Calculated properties

[transition-state theory on r²SCAN+rVV10 (no better than guessing on published processes)] bare Mo(110) versus amorphous Si3N4 with 4.3 NH2 and 4.3 NH per nm², initial uptake of tricarbonyl(cycloheptatriene)molybdenum after the inhibitor acetylacetone (enol) (100 Pa; a full layer wherever it stays), precursor at 10 Pa (remark: this method missed its lab check on sticking probabilities; first steps on ideal surfaces, not a film's selectivity; one patch of a glass that a learned potential made; the slab has a lower form; this approach missed its lab check on selectivity; uptake on Mo(110) may be too high): log10 of the uptake rate ratio of Mo(110) to Si3N4 at 150 °C = -13.3, log10 of the uptake rate ratio of Mo(110) to Si3N4 at 250 °C = -11.3, log10 of the uptake rate ratio of Mo(110) to Si3N4 at 350 °C = -9.9